Q: What does PET-OMat-S (machine-learned potential) give for tetragonal WNbSi4 (P4/nmm) (remark: without LO-TO splitting)?
A: The highest Γ-point phonon frequency is 413 1/cm.